{"formula": "Ni2CoSi6", "sg": "Immm", "case": "(100) surface, film 7.6 angstroms in thickness", "xc": "vdW-DF-C09", "work function [eV]": 4.91}
{"formula": "LiAgS", "sg": "I4/mmm", "xc": "r²SCAN", "average volume per atom [A^3/atom]": 22.6}
{"formula": "Mg2GeSiN4", "sg": "P21", "case": "Bi substituting for Mg (site 1 of 2), 1 in 8", "xc": "r²SCAN", "remark": "doubtful", "largest local spin magnetic moment μ_spin [Bohr magnetons]": 0.118}
{"formula": "ordered Ge0.625Sn0.375", "sg": "P3m1", "case": "Sn-site In (InSn) (site 3 of 3), x_In = 8.33%", "xc": "PBE", "a [Å]": 4.303, "unit cell dimension c [Å]": 14.15, "average of the 4 shortest interatomic distances from the doping site [Å]": 2.682, "per-atom volume change ΔV/V0 [%]": -0.032}
{"formula": "β-Ga2O3", "case": "(100) surface, film 11.9 angstroms in thickness", "xc": "HSE06@PBE", "calculated min. direct gap [eV]": 3.949, "lab value": "bulk Ga2O3 (β, C2/m): smallest direct gap 4.9 eV (ARPES)"}
{"formula": "B6P", "sg": "R-3m", "case": "neutral P vacancy (VP), 28-site supercell, μ_P at the P-rich limit", "xc": "r2SCAN+D3(BJ)", "remark": "doubtful: it includes the strain energy of another functional's geometry", "formation energy E_f [eV]": 6.85}
{"formula": "ordered Ba0.5Sr0.5Zr0.5Ti0.5O3", "sg": "Pmmm", "xc": "mBJ", "me* [m_0]": 0.82}
{"formula": "GaAl2PSb2", "sg": "P3m1", "xc": "PET-OMat-S+D3(BJ) (machine-learned potential)", "C44 [GPa]": 27.42}
{"formula": "In2GaP3", "sg": "Imm2", "case": "neutral In-on-Ga antisite, 30-atom cell", "xc": "r²SCAN", "calculated max. energy gap near EF [eV]": 1.332, "calculated HOMO-LUMO gap [eV]": 1.332}
{"formula": "CdPbS2", "sg": "R-3m", "xc": "LDA", "calculated max. energy gap near EF [eV]": 0.630, "calculated HOMO-LUMO gap [eV]": 0.630}
{"formula": "Ga6PAs5", "sg": "P3m1", "case": "Si substituting for Ga (site 4 of 6), 1 in 18", "xc": "MS2", "remark": "doubtful: the moment doesn't fit the electron count, so bands are partly filled on this k-mesh", "total spin magnetic moment of the cell [Bohr magnetons]": 0.556, "largest local spin magnetic moment μ_spin [Bohr magnetons]": 0.037}
{"formula": "In", "sg": "Im-3m", "xc": "PBE", "DOS near EF (about ±0.2 eV) [states/eV per atom]": 0.476, "average Fermi velocity [10⁵ m/s]": 14.46}
{"formula": "MgO", "sg": "Fm-3m", "case": "N substituting for O, 1 in 16", "xc": "PBEsol", "energy of substitution [eV]": 6.06}
{"formula": "CsCl-type KI", "case": "(110) surface, film 9.2 angstroms in thickness", "xc": "PBE", "surface energy [J/m²]": 0.12, "lab value": "KI (Fm-3m): surface energy 0.139 J/m² ((001) face, extrapolated to 0 K, cleavage or contact angle)"}
{"formula": "α-cristobalite SiO2", "sg": "P41212", "case": "(001) surface, 7.1 Å film", "xc": "LDA", "conduction band minimum below the vacuum level [eV]": 4.90, "lab value": "SiO2 (amorphous): electron affinity 0.9 eV (298 K)"}
{"formula": "Bi2Te2Se", "sg": "R3m", "case": "sheet, 1 layer", "xc": "r²SCAN", "calculated min. direct gap [eV]": 1.538, "lab value": "Bi2Te2Se (R-3m): band gap 0.3 eV (n-type)"}